Formula	Space group	Functional	Result
cubic NaDyPd6O8	Pm-3, no. 200	r²SCAN	mean phonon frequency 323 cm-1; Debye temperature of the mean phonon frequency 619 K; widest phonon gap 99 cm-1; zero point energy 60.0 meV/atom; isochoric specific heat at 298 K 0.334 J/(g K)
NaBa2IO6	Fm-3m	r²SCAN	mean phonon frequency (Na) 236 cm-1; mean phonon frequency (Ba) 99 cm-1; mean phonon frequency (I) 279 cm-1; mean phonon frequency (O) 412 cm-1
coesite (SiO2)	C2/c	r²SCAN	mean phonon frequency (Si) 607 cm-1; mean phonon frequency (O) 548 cm-1
Ba4Ga2Te2S5	P4/mbm	r2SCAN+rVV10	mean phonon frequency (Ba) 87 cm-1; mean phonon frequency (Ga) 174 cm-1; mean phonon frequency (Te) 102 cm-1; mean phonon frequency (S) 208 cm-1
CaHPO4·2H2O	Cc	r2SCAN+rVV10	mean phonon frequency (Ca) 220 cm-1; mean phonon frequency (H) 1675 cm-1; mean phonon frequency (P) 637 cm-1; mean phonon frequency (O) 459 cm-1
PbFCl-type BaHBr	-	r2SCAN+rVV10	mean phonon frequency (Ba) 89 cm-1; mean phonon frequency (H) 790 cm-1; mean phonon frequency (Br) 91 cm-1
monoclinic C6H8MnO4	C2/c, no. 15	r2SCAN+rVV10	mean phonon frequency (Mn) 187 cm-1; mean phonon frequency (H) 1655 cm-1; mean phonon frequency (C) 864 cm-1; mean phonon frequency (O) 504 cm-1
Ba2MnNbO6	C2/c	r2SCAN+U	mean phonon frequency (Ba) 113 cm-1; mean phonon frequency (Mn) 262 cm-1; mean phonon frequency (Nb) 252 cm-1; mean phonon frequency (O) 384 cm-1
triclinic BAsO3	P-1, no. 2	r2SCAN+rVV10	mean phonon frequency (B) 884 cm-1; mean phonon frequency (As) 229 cm-1; mean phonon frequency (O) 514 cm-1
CaNi2Si	P63/mmc	r²SCAN	mean phonon frequency (Ca) 154 cm-1; mean phonon frequency (Ni) 192 cm-1; mean phonon frequency (Si) 284 cm-1
monoclinic Sr3CaIr2O9	P2_1/c, no. 14	r²SCAN	mean phonon frequency 309 cm-1; Debye temperature of the mean phonon frequency 592 K; widest phonon gap 105 cm-1; zero point energy 57.4 meV/atom; isochoric specific heat at 298 K 0.364 J/(g K)
tetragonal GdVO4	I4_1/a, no. 88	r²SCAN	mean phonon frequency (Gd) 128 cm-1; mean phonon frequency (V) 408 cm-1; mean phonon frequency (O) 434 cm-1
MnP-type NiSi	Pnma, no. 62	r²SCAN	mean phonon frequency (Ni) 215 cm-1; mean phonon frequency (Si) 313 cm-1
colquiriite-type LiCaGaF6	-	r²SCAN	mean phonon frequency (Li) 369 cm-1; mean phonon frequency (Ca) 225 cm-1; mean phonon frequency (Ga) 260 cm-1; mean phonon frequency (F) 300 cm-1
triclinic BiVO(PO4)	P-1, no. 2	r2SCAN+U	mean phonon frequency (Bi) 108 cm-1; mean phonon frequency (V) 253 cm-1; mean phonon frequency (P) 632 cm-1; mean phonon frequency (O) 484 cm-1
antifluorite Li2Se	Fm-3m, no. 225	r²SCAN	mean phonon frequency (Li) 317 cm-1; mean phonon frequency (Se) 124 cm-1
trigonal NiPtIrO6	P-31c, no. 163	r2SCAN+U	mean phonon frequency (Ni) 188 cm-1; mean phonon frequency (Pt) 193 cm-1; mean phonon frequency (Ir) 193 cm-1; mean phonon frequency (O) 484 cm-1
SnSe3	P21/m	r2SCAN+rVV10	mean phonon frequency 114 cm-1; Debye temperature of the mean phonon frequency 218 K; widest phonon gap 154 cm-1; zero point energy 21.1 meV/atom; isochoric specific heat at 298 K 0.271 J/(g K)
rhombohedral CaRuF6	R-3, no. 148	r²SCAN	mean phonon frequency (Ca) 218 cm-1; mean phonon frequency (Ru) 273 cm-1; mean phonon frequency (F) 287 cm-1
monoclinic MnV4O12	C2, no. 5	r2SCAN+U	mean phonon frequency (Mn) 311 cm-1; mean phonon frequency (V) 392 cm-1; mean phonon frequency (O) 435 cm-1
EuAl3(BO3)4	C2	r²SCAN	mean phonon frequency (Eu) 126 cm-1; mean phonon frequency (Al) 412 cm-1; mean phonon frequency (B) 910 cm-1; mean phonon frequency (O) 546 cm-1
InNbTeO5(TeO3)	Pca21	r²SCAN	mean phonon frequency (In) 156 cm-1; mean phonon frequency (Nb) 250 cm-1; mean phonon frequency (Te) 184 cm-1; mean phonon frequency (O) 426 cm-1
rhombohedral CdMn3Br8	R-3m, no. 166	r2SCAN+U+rVV10	mean phonon frequency (Cd) 97 cm-1; mean phonon frequency (Mn) 140 cm-1; mean phonon frequency (Br) 110 cm-1
orthorhombic InAlSe3	Cmc2_1, no. 36	r2SCAN+rVV10	mean phonon frequency (In) 111 cm-1; mean phonon frequency (Al) 305 cm-1; mean phonon frequency (Se) 143 cm-1